With r²SCAN+rVV10, we obtain for orthorhombic nickel monosilicide [Pnma, No. 62] (-1% uniaxial strain along [100]) a density of states within about 0.2 eV of the Fermi level of 0.228 states/eV per atom, an energy relative to the unstrained cell of 0.750 meV/atom and a uniaxial stress, positive in tension of -1.971 GPa.
With LDA, we obtain for Nb4ZnAlC2 [P-6m2, No. 187] a density of states within about 0.2 eV of the Fermi level of 0.452 states/eV per atom.
With HSE06, we obtain for Ti3Mo4 [R3m, No. 160] a density of states within about 0.2 eV of the Fermi level of 0.701 states/eV per atom.
With BLYP, we obtain for SrPtAl3 [I4mm, No. 107] a density of states within about 0.2 eV of the Fermi level of 0.464 states/eV per atom.
Calculations on A15 V3Ir (+3.6% biaxial strain in the (111) plane, other dimensions held) with mTASK yield a density of states within about 0.2 eV of the Fermi level of 0.442 states/eV per atom.
Calculations on HfSnSe2Te2 [C2/m, No. 12] (-1% biaxial strain in the (100) plane) with mBEEF yield a density of states within about 0.2 eV of the Fermi level of 0.421 states/eV per atom.
Calculations on BaSr2CaPd [P4/mmm, No. 123] with PBEsol yield a density of states within about 0.2 eV of the Fermi level of 0.827 states/eV per atom, a shear modulus (Hill average) of 11.26 GPa, a Young's modulus (Hill average) of 28.81 GPa, an elastic constant C11 of 41.83 GPa, an elastic constant C12 of 10.79 GPa and an elastic constant C13 of 12.98 GPa.
Calculations on hafnium diantimonide [P4/nmm, No. 129] (+4.5% shear strain between [110] and [001]) with WC yield a density of states within about 0.2 eV of the Fermi level of 0.349 states/eV per atom.
With LDA+SOC, we obtain for Pd3Cu [Pm-3m, No. 221] a density of states within about 0.2 eV of the Fermi level of 1.036 states/eV per atom.
Calculations on TaNb2Mo [Immm, No. 71] with LDA (VWN) yield a density of states within about 0.2 eV of the Fermi level of 0.945 states/eV per atom and a mean Fermi velocity of 4.750 10⁵ m/s.
Calculations on Ta3Mo [P2/m, No. 10] with PBEsol yield a density of states within about 0.2 eV of the Fermi level of 1.027 states/eV per atom, a mean Fermi velocity of 4.684 10⁵ m/s, a Drude plasma energy (mean over directions) of 7.256 eV and a resistivity times mean free path, ρλ (mean over directions) of 5.849 10⁻¹⁶ Ω m².
With HSE06, we obtain for Hf4CO3 [P4/mmm] a density of states within about 0.2 eV of the Fermi level of 0.351 states/eV per atom.
Calculations on BaAu [P63/mmc, No. 194] with LDA yield a density of states within about 0.2 eV of the Fermi level of 0.608 states/eV per atom and a mean Fermi velocity of 5.060 10⁵ m/s.
Calculations on CoW [Pm-3m, No. 221] with LDA (remark: not the ground state) yield a density of states within about 0.2 eV of the Fermi level of 1.723 states/eV per atom, a largest spin moment on one atom of 0.000 μB and a spin polarisation near the Fermi level of -33.26 %.
With rSCAN, we obtain for Sc3N2 [P-3m1] a density of states within about 0.2 eV of the Fermi level of 0.318 states/eV per atom.
With LDA (VWN), we obtain for SrIr3B2 [P6/mmm, No. 191] a density of states within about 0.2 eV of the Fermi level of 0.175 states/eV per atom.
Calculations on Ge2Si3C3 [P3m1, No. 156] (+3% shear strain between [11-20] and [1-100]) with r²SCAN yield a density of states within about 0.2 eV of the Fermi level of 0.211 states/eV per atom, an energy relative to the unstrained cell of 4.242 meV/atom and a shear stress of 3.481 GPa.
Calculations on MgLaZn2Cd [I-4m2, No. 119] (on the lattice of MgLaZn2In) with PBEsol yield a density of states within about 0.2 eV of the Fermi level of 0.877 states/eV per atom, a Drude plasma energy (mean over directions) of 4.717 eV, a Drude plasma energy (in the basal plane) of 4.882 eV, a Drude plasma energy (along c) of 4.368 eV, a resistivity times mean free path, ρλ (mean over directions) of 10.84 10⁻¹⁶ Ω m² and a resistivity times mean free path, ρλ (in the basal plane) of 9.871 10⁻¹⁶ Ω m².
With WC, we obtain for W2CuAl5 [P4/mmm, No. 123] a density of states within about 0.2 eV of the Fermi level of 0.122 states/eV per atom.
Calculations on Mg4RhCu [I422] with r²SCAN yield a density of states within about 0.2 eV of the Fermi level of 0.222 states/eV per atom.
Calculations on La2InSn [P4/mmm, No. 123] with r²SCAN yield a density of states within about 0.2 eV of the Fermi level of 0.746 states/eV per atom and a mean Fermi velocity of 3.356 10⁵ m/s.
With HSE12s+SOC, we obtain for TaNiSi [P-62m, No. 189] a density of states within about 0.2 eV of the Fermi level of 0.452 states/eV per atom.
With r²SCAN-L, we obtain for Zr3W2 [I4/mmm, No. 139] a density of states within about 0.2 eV of the Fermi level of 1.523 states/eV per atom.
Calculations on 1T-vanadium diselenide [P-3m1, No. 164] (+4.5% shear strain between [1-100] and [11-20]) with r²SCAN+rVV10 yield a density of states within about 0.2 eV of the Fermi level of 0.409 states/eV per atom, a mean Fermi velocity of 2.424 10⁵ m/s, a spin polarisation near the Fermi level of 76.14 %, a largest spin moment on one atom of 1.324 μB, an energy relative to the unstrained cell of 0.832 meV/atom and a shear stress of 0.823 GPa.
With r²SCAN+SOC, we obtain for MgZrAuZn [F-43m] (on the lattice of MgZrAuAg) a density of states within about 0.2 eV of the Fermi level of 0.387 states/eV per atom and a mean Fermi velocity of 5.935 10⁵ m/s.
As measured, AuCu (fcc, Fm-3m) has a Young's modulus of 102.97 GPa (polycrystal). Calculations on AuCu [R-3m, No. 166] with PBEsol yield a density of states within about 0.2 eV of the Fermi level of 0.309 states/eV per atom, a mean Fermi velocity of 10.99 10⁵ m/s, a shear modulus (Hill average) of 37.60 GPa, a Young's modulus (Hill average) of 105.1 GPa, a Poisson's ratio (Hill average) of 0.398 and a longitudinal speed of sound in a polycrystal of 3.845 km/s.
With HSE06, we obtain for Sc6Ga2O [Fm-3m, No. 225] (on the lattice of Sc6Al2O) a density of states within about 0.2 eV of the Fermi level of 0.840 states/eV per atom.
Calculations on GePb3C3Sn [Pmm2, No. 25] with HLE17 yield a density of states within about 0.2 eV of the Fermi level of 0.164 states/eV per atom.
With PBEsol+SOC, we obtain for Zr3SnH [Pm-3m, No. 221] (on the lattice of Ti3SnH) a density of states within about 0.2 eV of the Fermi level of 0.952 states/eV per atom.
With PBEsol, we obtain for hafnium diphosphide [P6/mmm, No. 191] a density of states within about 0.2 eV of the Fermi level of 0.654 states/eV per atom and a mean Fermi velocity of 7.225 10⁵ m/s.
With HSEsol, we obtain for HfFe5 [Cmmm, No. 65] a density of states within about 0.2 eV of the Fermi level of 0.409 states/eV per atom, a spin polarisation near the Fermi level of -21.14 % and a largest spin moment on one atom of 3.088 μB.
With LAK, we obtain for Zr5TiSn2 [I4/mmm] a density of states within about 0.2 eV of the Fermi level of 1.056 states/eV per atom.